Within rev-vdW-DF2, SiHI2 adsorbed on Si-terminated CoSi2(111) precovered with 3.4 (EtCp) per nm² (1.49 nm² cell) (remark: the layer has a lower arrangement that the search missed) is found to have a shortest adsorbate-to-substrate Si–Co bond distance of 2.23 Å, a shortest Si-Si bond length at the adsorbate/surface interface of 2.87 Å, a maximum I–Si bond distance in the adsorbate of 2.59 Å and a silicon–hydrogen bond length in the adsorbate of 1.50 Å. Within rev-vdW-DF2, Si2H6 adsorbed on Co/Si-terminated CoSi(100) precovered with 1.3 iPr-amd per nm² (1.56 nm² cell, iPr-amd: N,N'-diisopropylacetamidinate) (remark: it may split as it lands) is found to have a shortest adsorbate-to-substrate Si–Co bond distance of 2.29 Å, a shortest adsorbate-to-substrate H–Co bond distance of 1.52 Å, a maximum Si–H bond distance in the adsorbate of 1.82 Å and a Si–Si bond length in the adsorbate of 2.41 Å.